Simulation summary

When a sheet of Ga2SeS [Cm] (1 layer) is calculated with PBE0@PBE, the CBM depth below vacuum is 3.12 eV.

When the (111) surface of C [Fd-3m] (4.1 Å film, hydrogen-capped) is calculated with DFT (r2SCAN), the CBM depth below vacuum is 0.66 eV.